HSE gives a neutral O vacancy (6-fold site) in Sr6NbO8 (Fm-3m) (30-atom cell, from the pure elements) (remark: doubtful: it includes the strain energy of another functional's geometry) a formation enthalpy of 6.67 eV.
GGA-PBEsol gives a neutral Pb-on-Zr antisite defect in ZrPbO3 (Imma) (30-atom supercell, referenced to the pure elements) a formation enthalpy of 7.89 eV.
SevenNet-l3i5 (machine-learned potential) gives a neutral Pt-on-Hf antisite in Hf2Pt9Bi (P4/mmm) (24-atom cell, from the pure elements) a formation enthalpy of 4.51 eV.
r2SCAN-L gives a neutral Zn interstitial in HgZn4S5 (I-4) (40-atom cell, from the pure elements) (remark: doubtful: it includes the strain energy of another functional's geometry) a formation enthalpy of 2.26 eV.
MACE-MPA-0 (machine-learned potential) gives a neutral Sb vacancy defect (site 1 of 2) in B5PAs2Sb2 (Imm2) (50-atom supercell, referenced to the pure elements) a formation enthalpy of 2.76 eV.
r²SCAN predicts that a neutral As-on-Ir antisite in ZrIrAs (P31m) (27-atom cell, from the pure elements) has a formation enthalpy of 1.75 eV.
TM gives a neutral O vacancy defect (site 8 of 8) in Sn4Ca3SrO12 (Pm) (40-atom supercell, referenced to the pure elements) (remark: doubtful: it includes the strain energy of another functional's geometry) a formation enthalpy of 4.61 eV.
SevenNet-0 (machine-learned potential) gives a neutral Cu vacancy defect (site 1 of 2) in AlCu2Ni (I-4m2) (32-atom supercell, referenced to the pure elements) a formation enthalpy of 0.63 eV.
rVV10 predicts that a neutral Te-on-S antisite (site 3 of 4) in Pt5S4Se3Te3 (P3m1) (45-atom cell, from the pure elements) has a formation enthalpy of -0.08 eV.
r²SCAN predicts that a neutral Mg vacancy (10-fold site) in Mg9LaSc2 (C2/m) (36-atom cell, from the pure elements) has a formation enthalpy of 1.14 eV.
GGA-PBEsol predicts that a neutral Si-on-Ge antisite defect (site 1 of 3) in ordered Ge0.625Si0.375 (P-4m2) (32-atom simulation cell, Ge-rich chemical potentials) has a formation enthalpy of -0.05 eV.
N12 gives a neutral Ga vacancy defect in GaCu3Hf2 (Fmmm) (36-atom supercell, referenced to the pure elements) (remark: doubtful: it includes the strain energy of another functional's geometry) a formation enthalpy of 2.52 eV.